Computed values

Compound	System	Theory	Remark	Core-level As 3d5/2 binding energy (from the vacuum level of the adsorbate-free surface, calibrated to one measured line) [eV]
bare InAs(110)	surface As atom (bonded to H and 3 In; 0.4 Å below the adsorbate-free surface's top heavy atom) beside the adsorbed product of the step H2 → H* + H* (H2 dissociates at a bond to H), coverage 0.64 per nm²	HSE06 ΔSCF on r2SCAN+rVV10 geometries	its lab check passed, but had no case like this; its calibration, in a metal, may not carry over; the product may have lower forms	46.04